Simulation summary

CaV4O9 (space group P4/n) by r2SCAN+U => Ca c-axis RMS displacement at 298 K 0.085 Å, Ca RMS displacement ⊥ c at 298 K 0.082 Å, V c-axis RMS displacement at 298 K 0.085 Å, V RMS displacement ⊥ c at 298 K 0.062 Å, O c-axis RMS displacement at 298 K 0.097 Å, O RMS displacement ⊥ c at 298 K 0.090 Å
dihafnium silicide (space group I4/mcm) by DFT (r2SCAN) => Hf c-axis RMS displacement at 298 K 0.058 Å, Hf RMS displacement ⊥ c at 298 K 0.057 Å, Si c-axis RMS displacement at 298 K 0.064 Å, Si RMS displacement ⊥ c at 298 K 0.062 Å
PtSeS (space group P21/m) by r2SCAN+rVV10 => rms displacement of S along the a axis at 298 K 0.105 Å, u_rms(S) along b at 298 K 0.075 Å, S c-axis RMS displacement at 298 K 0.078 Å
LiSiON (space group Pca21) by DFT (r2SCAN) => rms displacement of O along the a axis at 298 K 0.081 Å, u_rms(O) along b at 298 K 0.067 Å, O c-axis RMS displacement at 298 K 0.085 Å, rms displacement of N along the a axis at 298 K 0.061 Å, u_rms(N) along b at 298 K 0.074 Å, N c-axis RMS displacement at 298 K 0.057 Å